We ran DFT-r2SCAN on the RhCoAl$_2$(110) surface (space group P4/mmm) (8.3 Å thick) (remark: doubtful) and found that its vacuum work function is 4.86 eV.

We ran r2SCAN+rVV10 on the (001) surface of B20 RuGe (space group P213) (7.2 Å film) and found that its vacuum work function is 4.73 eV.

When a (10-10) film of Li3LaBi2 (about 12 Å thick, with Cu for the outermost Li) is calculated with RPBE, the vacuum work function is 3.96 eV.

When a sheet of TaAsBr (space group R3m) (2 layers) is calculated with DFT-r2SCAN (remark: doubtful), the vacuum work function is 3.99 eV.